Computed values

HSE06 run on ordered Hg0.25Cd0.75Se(110) (P-43m), top layer Cd2Se2, then HgCdSe2, from the bulk band edges finished: electron affinity = 5.02 eV